We ran r²SCAN molecular dynamics on one impact of a neutral 25 eV Br atom on Si(100)-(2×1) with Br-saturated dimers (1 Br on each dimer Si) (incident along the normal, aimed at a point 0.1 Å from the highest Si atom, on a line that passes 0.77 Å from Br 2.1 Å above the top and 0.10 Å from Si at the top, slab at 0 K, depths below the host's highest atom, negative above it) (remark: one trajectory, not a mean) and found that its net potential-energy increase ΔEp after 47.8 fs is 2.85 eV, its net potential-energy increase ΔEp after 63.9 fs is 2.45 eV, its net potential-energy increase ΔEp after 160.2 fs is 14.23 eV, its net potential-energy increase ΔEp after 285.5 fs is 11.55 eV, its net potential-energy increase ΔEp after 369.5 fs is 11.99 eV and its net potential-energy increase ΔEp after 495.2 fs is 10.85 eV. When the recoil ejection of HfCl from the surface of initially bare amorphous HfO2, with O replaced by 2 Cl at 0.8 per nm² (kick along the outward normal to the group HfCl as a whole with ligands that it shared with its neighbours, which has 5 Hf-O and 1 Cl-Hf bonds to the surface and whose Hf lies 1.50 Å below the highest atom, 1.19 nm² cell at 0 K, one trajectory after a recoil of 20.46 eV) is calculated with r²SCAN molecular dynamics (remark: a learned potential made the glass), the net potential-energy increase ΔEp after 110.76 fs is 11.52 eV, the net potential-energy increase ΔEp after 137.45 fs is 12.93 eV, the net potential-energy increase ΔEp after 163.75 fs is 13.14 eV, the net potential-energy increase ΔEp after 194.62 fs is 13.95 eV, the net potential-energy increase ΔEp after 231.51 fs is 15.25 eV and the net potential-energy increase ΔEp after 273.51 fs is 15.44 eV.